DFT results

compound & space group & system & functional & result \\
\hline
Cu2 Na2 S4 Zr1 & C2/m, No. 12 & - & SCAN0 & calculated bandgap energy 1.60 eV \\
Ba2 Cu1 Zn1 & P4/mmm, No. 123 & lattice fixed to that of Ba$_{2}$AuCu & PBEsol & out-of-plane (c-axis) ρλ product 10.69 10⁻¹⁶ Ω m² \\
ordered CdS$_{0.25}$Se$_{0.75}$ & Pm, No. 6 & - & GW (G₀W₀@HSE06) & calculated bandgap energy 1.76 eV \\
As2 Ba1 La1 Ni2 & P-3m1, No. 164 & - & PBEsol & calculated bandgap energy 0.00 eV \\